The reaction Hf(MeCp)2Me(OMe) → C14H19HfO* + H* (by C-H scission; Hf(MeCp)2Me(OMe) = methoxo(methyl)bis(methylcyclopentadienyl)hafnium) at a full inhibitor layer of pyridine (bound by pyridine → pyridine*; 2.5 per nm²) on Ru(0001) (clean surface) (A = 1.57 nm², P = 10 Pa) was studied in transition-state theory on r2SCAN+rVV10 (remark: not checked against measurements; the inhibitors move aside, over an unknown barrier; with estimated vibrations), where its activation energy of the reaction from the adsorbed state, from the local Arrhenius slope at 250 °C equals 1.04 eV, its log₁₀ of the Arrhenius prefactor for the surface reaction starting from the adsorbed state, in s⁻¹, at 250 °C equals 10.5, its log10 of the forward rate constant from the adsorbed state (s⁻¹) at 250 °C equals 0.4, its base-10 logarithm of the reverse rate coefficient in s⁻¹ at 250 °C equals 0.0 and its lg of the reactive collision probability at the surface at 250 °C equals -10.6. perovskite-structured BaSnO3 ((001) film at +2% biaxial strain, space group Fmmm, pseudocubic axes a ≤ b) was studied in DFT (LDA) (remark: the same calculation in r2SCAN+rVV10 missed its lab check; its symmetry isn't settled; r2SCAN+rVV10 missed a lab check of how strain shifts anatase's soft mode), where its soft phonon frequency for polarization along a equals 127 cm⁻¹, its frequency of the soft mode polarized along b equals 123 cm⁻¹, its frequency of the soft mode polarized along c equals 123 cm⁻¹, its relative contribution of the soft mode to the lattice dielectric constant along a equals 0.36, its soft-mode dielectric strength normalised to the sum over all polar phonons (E ∥ b) equals 0.38 and its soft-mode fraction of the ionic dielectric constant along c equals 0.42. Within ωB97M-V/C-PCM//B3LYP-D4 with no outer waters, the displacement of H2O from [Al(H2O)6]³⁺ by CH4N2O to form [Al(CH4N2O)(H2O)5]³⁺ in aqueous solution (ligand, in any protonation state: urea) (remark: the same calculation in ωB97M-V/SMD missed its lab check) is found to have a log10 of the association constant at 25 °C of 5.5. Within PBE0-D3(BJ)//ωB97X-D3(BJ), the reactant complex of the gas-phase protolysis AlH(CH3)2 + N2H4 → AlH(NH2NH)(CH3) + CH4 (singlet) (remark: not checked against measurements) is found to have a ΔH(298 K) relative to separated reactants of -111.9 kJ mol⁻¹. Within DFT-r2SCAN, an In atom (bonded to 6 O; 3.97 Å from the defect) at an O vacancy holding one H (charge +1; as H on metal; the missing O was bonded to 2 In and 1 Ga; nearest metals In at 1.8 Å, In at 2.0 Å, Ga at 2.8 Å, In at 3.6 Å and Ga at 3.7 Å) in non-crystalline In-Ga oxide of metal composition In:Ga = 1:1 (remark: such values missed their lab check, which had only other elements; a learned potential made the glass; includes a lasting rearrangement of the glass) is found to have a ¹¹⁵In quadrupolar coupling constant C_Q of 239 MHz and a ηQ of 0.42. Within r2SCAN+rVV10, the reaction Ru(C5H5)(CO)2* + H2 → RuH(C5H5)(CO)2* + H* (with that H on an atom that held the fragment, and then RuC7H6O2 leaves to the gas) on amorphous SiO2 with 4.1 OH per nm², carrying the product of O-H* + RuCpEt(CO)2 → O-Ru(C5H5)(CO)2* + C2H6 (1.45 nm² cell) (remark: one patch of a glass that a learned potential made; the precursor's own reaction is doubtful; the slab has a lower form) is found to have a q_Bader of the reacting O atom at the transition state of -1.54 e and a q_Bader of the reacting Ru atom at the transition state of 0.94 e. AlTi4N3 MAX phase (structure optimized with r2SCAN) was studied in DFT-r2SCAN, where its ρ₀λ product along a (constant mean free path approximation) equals 54.2 ×10⁻¹⁶ Ω m², its c-axis ρ₀λ figure of merit in the constant-mean-free-path approximation equals 50.6 ×10⁻¹⁶ Ω m² and its product of bulk resistivity and electron mean free path ρ0λ (constant λ, conductivity averaged over directions) equals 52.9 ×10⁻¹⁶ Ω m². The reaction Hf(NMe2)4 → Hf(NMe2)3* + NMe2* (Hf(NMe2)4 = tetrakis(dimethylamido)hafnium) at a full inhibitor layer of iodoethane (bound by EtI → C2H4* + I* + ½ H2; 2.7 per nm²), less one molecule per cell, on W(110) (clean surface) (1.48 nm² of surface per supercell) was studied in optB88-vdW//r2SCAN+rVV10 (remark: not checked against measurements; the inhibitors move aside, over an unknown barrier; the reference layer relaxed to a lower form), where its reaction energy with the products still adsorbed, referenced to the separated reactants equals -0.47 eV. Within r2SCAN + harmonic transition-state theory, a regular O atom near the interface of amorphous SiO2 on β-Ga2O3(-201) (0.4 Å into the amorphous SiO2 from interface 2, total charge +1, reaction: O-H → H on another O, sought towards the channel's middle) (remark: one path at one site in one model; only H's modes are counted; no tunnelling; not checked against measurements) is found to have a KIE (kH/kD) of the forward reaction at 125 °C of 3.6, a KIE (kH/kD) of the forward reaction at 400 °C of 2.4, a KIE (kH/kD) of the reverse reaction at 125 °C of 3.7 and a KIE (kH/kD) of the reverse reaction at 400 °C of 2.4. Within r2SCAN on a learned potential's geometries, a single Cl atom inserted into amorphous MoN (mean value for the set of cells) (remark: a learned potential made the glass; too high, as those sites weren't relaxed in DFT) is found to have a median energy of its other sites above the most stable of 4.88 eV. A C atom (bonded to 3 H and Si) of gaseous trimethoxy(methyl)silane (SiMe(OMe)3) (in the isolated-molecule limit) was studied in RPBE ΔSCF on r2SCAN+rVV10 geometries, where its C 1s binding energy (referenced to the vacuum level, calibrated to one measured line) equals 290.02 eV and its EB(C 1s) − EB(C 1s of C bonded to 4 H in gas-phase CH4) equals -0.82 eV. The C PKA in silicon carbide (SiC) (space group F-43m, cubic) (184-atom simulation box at 0 K, individual trajectory at recoil energy 22.6 eV, 4 bonded Si neighbours, impulse along [1 0.08 0.09] at 55° to the direction towards one of them, C atom 4.3 Å forward along the recoil axis and 0.5 Å off it) was studied in r2SCAN molecular dynamics, where its displacement of the primary knock-on atom from its lattice site at 270.63 fs equals 4.19 Å. The reaction O-H* + HfCp(OMe)3 → O-Hf(OMe)3* + CpH (HfCp(OMe)3 = (cyclopentadienyl)trimethoxohafnium) at a full inhibitor layer of bis(dimethylamino)dimethylsilane (bound by SiMe2(NMe2)2 + H* → SiC4H12N* + C2H7N; 1.7 per nm²) on amorphous HfO2 with 6.7 OH per nm² (1.19 nm² cell, gas at 10 Pa) was studied in transition-state theory on rev-vdW-DF2//r2SCAN+rVV10 (remark: not checked against measurements; one patch of a glass that a learned potential made; with estimated vibrations), where its log10 of the forward rate constant from the adsorbed state (s⁻¹) at 250 °C equals -4.6. Pyridine adsorbed on amorphous Al2O3 with 7.2 OH per nm² (1.11 nm² cell) was studied in transition-state theory on r2SCAN+rVV10 (remark: not checked against measurements; includes a surface proton's move; one patch of a glass that a learned potential made; the slab has a lower form), where its Arrhenius desorption activation energy of the intact molecule at 250 °C equals 1.33 eV, its log10 of the attempt frequency for molecular desorption in s⁻¹ at 250 °C equals 17.1, its log10 of the molecular desorption rate constant in s⁻¹ at 150 °C equals 1.3, its log10 of the molecular desorption rate constant in s⁻¹ at 250 °C equals 4.3, its log10 of the molecular desorption rate constant in s⁻¹ at 350 °C equals 6.3 and its log10 of the molecular desorption rate constant in s⁻¹ at 450 °C equals 7.8. Within r2SCAN+rVV10, non-polar orthorhombic (Pbcn) HfO2 with Sn on 3.12% of the cation sites and uncompensated vacancies on 3.12% of the O sites (stress-free, one quasi-random Hf31SnO62 cell) is found to have an average Bader charge of Sn of 0.51 e, an average Bader charge of Hf of 2.72 e and an average Bader charge of O of -1.37 e. An O atom (bonded to 2 In and 1 Zn; 2.44 Å from the defect) at interstitial H (charge -1; as a hydroxyl; nearest metals Zn at 2.3 Å, Zn at 2.5 Å, Zn at 2.6 Å, In at 2.7 Å and Ga at 3.3 Å) in amorphous InGaZnO4 was studied in DFT-r2SCAN (remark: not checked against measurements; a learned potential made the glass; it may ionize in a larger cell; metals trap two of the electrons, and in HSE06 such forms are almost never as stable as charge +1; without the cell's charged background, about 0.2 eV higher per unit of positive charge; with the core hole its sign may differ), where its O 1s BE shift (initial state only) vs. mean O BE of the defect-free film equals -0.70 eV and its defect-induced initial-state shift in the O 1s binding energy of the same atom equals -0.24 eV. the reaction SiH2OH* → SiH2* + OH* on Mo(111) was studied in rev-vdW-DF2, where its oxygen-silicon distance in the activated complex (bond being broken) equals 2.56 Å, its transition-state imaginary-mode wavenumber with immobile slab atoms, sign dropped equals 155 cm⁻¹, its q_Bader(ads) at the TS equals -0.94 e and its zero-point energy correction to the forward activation energy equals -0.08 eV. Within HISS, a substitutional nitrogen impurity (N_O) in an amorphous oxide of In and Zn in the atomic ratio 1:1 (site-averaged) (remark: a learned potential made the glass; not checked against measurements, and a related check on crystals missed) is found to have a charge-state transition level (+/−) under the CBM of 0.90 eV and a charge-state transition level (+/−) referenced to the VBM of 1.96 eV. Ir on Zr's site in monoclinic ZrO2 (space group P21/c) (charge -1, atom: O with 1 Ir at 2.02 Å and 2 Zr at 2.04 to 2.09 Å, 2.0 Å from the defect) was studied in HSE06 ΔSCF on r2SCAN geometries (remark: such values missed their lab check), where its O 1s binding energy shift with respect to the corresponding site in the pristine bulk equals 0.16 eV and its O 1s core-level binding energy shift relative to the average over O sites in the perfect crystal equals -0.09 eV. the reaction TiBr* + H* → Ti* + HBr* on Al-terminated γ-TiAl(110) was studied in RPBE//rev-vdW-DF2 (remark: this method puts whole depositions too far uphill), where its reaction energy at infinite separation of the adsorbed species equals 2.43 eV. Within transition-state theory on optB88-vdW//r2SCAN+rVV10, the reaction Ru(tmm)(CO)3 → Ru(tmm)(CO)2* + CO* (Ru(tmm)(CO)3 = tricarbonyl(trimethylenemethane)ruthenium) at a full inhibitor layer of trichloro(propyl)silane (bound by Si(nPr)Cl3 → SiC3H7Cl2* + Cl*; 2.0 per nm²), less one molecule per cell, on Cu(111) (clean surface) (A = 1.48 nm², P = 10 Pa) (remark: not checked against measurements; a higher saddle may lie on the way; the inhibitors move aside, over an unknown barrier; the product can fall back, so it assumes a further step that takes 1 s; with estimated vibrations) is found to have a log₁₀ of the net reaction rate per surface site (s⁻¹) at 150 °C, side reactions ignored of -1.2, a log₁₀ of the net reaction rate per surface site (s⁻¹) at 250 °C, side reactions ignored of -3.5 and a log₁₀ of the net reaction rate per surface site (s⁻¹) at 350 °C, side reactions ignored of -5.0. An O atom (bonded to 1 Si at 1.69 Å and 2 Hf at 2.12 Å; 2.8 Å from the defect's centre; 0.1 Å into the monoclinic HfO2 from the interface) at interstitial H (charge -1; 2.3 Å into the amorphous SiO2 from the interface) in a stack of interface model of monoclinic HfO2(001) on a-SiO2 was studied in PBEsol ΔSCF on HSE06 geometries (remark: atoms' shifts narrowly missed their lab check; one small model of the interface; includes a wider rearrangement of the stack; atoms move off their sites), where its O 1s XPS chemical shift from the mean line inside the monoclinic HfO2 layer of the defect-free stack equals 0.48 eV, its initial-state contribution to the O 1s core-level shift relative to the average line inside defect-free monoclinic HfO2 equals -0.10 eV and its core-hole screening contribution to the O 1s binding energy shift, referenced to the average over interior sites of defect-free m-HfO2 equals 0.58 eV. Within DFT-PBEsol, rutile TiO2–HfO2 with (101) superlattice ordering (alternating 1 and 1 cation planes, zero stress, space group Pc, ideal rutile axes) (remark: not checked against measurements) is found to have an a of 4.709 Å, a unit-cell dimension b of 4.733 Å, a cell parameter along the c axis of 3.087 Å, a V/Z of 34.40 Å3 and a maximum absolute deviation of the lattice angles α, β, γ from 90° of 0.4 degrees. Within DFT-PBEsol, randomly placed Ni atoms on Si sites in Ni2Si (space group Pnma) (12.0 per 100 lattice sites, or 36% of the Si sites) (remark: a cell changed shape, which a film might not allow) is found to have a typical nearest-neighbour Si–Si separation of 2.83 Å, a typical distance d(Si–Ni) to the closest Ni atom of 2.32 Å and a typical nearest-neighbour Ni–Ni separation of 2.40 Å. a shorted ferroelectric capacitor of (001)-oriented ZrO2 (space group Pca2_1) with VO2-terminated SrVO3(001) electrodes (8 cation planes thick, cubic perovskite SrVO3 strained to fit the film, abrupt single-domain model, polarization counted from cubic fluorite, planes counted from the interface that the polarization points away from) was studied in r2SCAN+rVV10 (remark: not checked against measurements; the electrode is strained by up to 6.3%; an electrode reconstructed), where its avg. cation Bader charge, cation plane no. 1 equals 2.66 e, its avg. cation Bader charge, cation plane no. 2 equals 2.68 e, its avg. cation Bader charge, cation plane no. 3 equals 2.68 e, its avg. cation Bader charge, cation plane no. 4 equals 2.68 e, its avg. cation Bader charge, cation plane no. 5 equals 2.68 e and its avg. cation Bader charge, cation plane no. 6 equals 2.68 e. the gas-phase dissociative ionization e⁻ + GeMe2I2 → GeMe2I⁺ + I + 2 e⁻ was studied in ωB97M-V//ωB97X-D3(BJ) (remark: not checked against measurements), where its Eth (thermochemical, 0 K) equals 9.59 eV. the gas-phase dissociative electron attachment e⁻ + GaMe(nPr) → GaMe + nPr⁻ was studied in B2GP-PLYP-D3(BJ)//ωB97X-D3(BJ) (remark: not checked against measurements), where its Eth (thermochemical, 0 K) equals 1.36 eV. an isolated neutral Ti–As atom pair (collision: head-on, energy: CM frame, electronic state: lowest found) was studied in scalar-relativistic Hartree-Fock (remark: not checked against measurements), where its distance of closest approach at 3 eV equals 1.908 Å, its distance of closest approach at 10 eV equals 1.603 Å, its distance of closest approach at 30 eV equals 1.322 Å, its distance of closest approach at 100 eV equals 1.031 Å, its distance of closest approach at 300 eV equals 0.776 Å and its distance of closest approach at 1000 eV equals 0.536 Å. Within PBE0-D3(BJ), gaseous V(NtBu)Me3 is found to have a distance from the central V to the ligand N atom of 1.603 Å, a distance from the central V to the ligand C atom of 2.014 Å, an IAO atomic charge at the V center of 1.24 e and a Bader charge of the central V atom of 1.85 e. Within PW6B95-D3(BJ)//ωB97X-D3(BJ), gas-phase ligand exchange between Ni(CH2CHCH2)2 and AlCl3 to form Ni(CH2CHCH2)Cl and Al(CH2CHCH2)Cl2 (remark: not checked against measurements; a lower saddle may exist) is found to have a TS enthalpy at 298 K relative to separated reactants (singlet pathway, step 1 of 2) of -46.8 kJ mol⁻¹. A surface Si atom (bonded to 3 Co and 3 Si, and to C of the adsorbate; level with the adsorbate-free surface's top heavy atom; one of 2 alike) beside reacted AlMe3 (split into CH3Al (on Co and Si) and 2 × CH3 (on Si)) on clean Si-Co-Si trilayer-terminated CoSi2(111) (θ = 0.91 nm⁻²) was studied in r2SCAN on r2SCAN+rVV10 geometries (remark: other products may be lower), where its ground-state Bader charge of Si equals 1.03 e and its final-state Bader charge of Si, including the core-hole charge equals -0.02 e. interstitial H near the interface of amorphous HfO2 on amorphous In3GaZn2O8 (3.0 Å into the amorphous In3GaZn2O8 from interface 1, bonded to 1 O at charge +1, bonded to 1 Hf + 1 Zn at charge -1) was studied in DFT-HSE06 (remark: one site in one model; one charge is only metastable; the glass itself may hold the carrier; its depth differs with its charge; this method missed its lab check), where its +1/-1 CTL referenced to the VBM of amorphous In3GaZn2O8 equals 3.22 eV, its depth of the (+1/-1) defect level below the conduction band edge of amorphous In3GaZn2O8 equals -0.96 eV, its +1/-1 CTL referenced to the VBM of amorphous HfO2 equals 3.52 eV and its depth of the (+1/-1) defect level below the conduction band edge of amorphous HfO2 equals 2.04 eV.